Calculated properties

[r2SCAN, of the electrons alone] lithium niobite (LiNbO2): n = 2.874, birefringence δ = 1.345
[r2SCAN, of the electrons alone, at long wavelengths] RbNbMoO6 in Ima2: n = 2.179, birefringence δ = 0.182
[r2SCAN, of the electrons alone, at long wavelengths] Cs2TlBiF6 in Fm-3m, no. 225: n = 1.660, birefringence δ = 0.000
[r2SCAN, of the electrons alone, at long wavelengths] TaOCl3 in P42/mnm: n = 1.879, birefringence δ = 0.222
[r2SCAN, of the electrons alone, at long wavelengths] CoTaO4 in I41md, no. 109: n = 2.688, birefringence δ = 0.053
[PBEsol, of the electrons alone] LiRaCl3 in R-3c, no. 167: n = 1.860, birefringence δ = 0.005
[r2SCAN, of the electrons alone, at long wavelengths] Na2TeO4 in P2/c: n = 1.628, birefringence δ = 0.230
[r2SCAN, of the electrons alone] CsLiHfSe3 in Cmcm: n = 2.475, birefringence δ = 0.593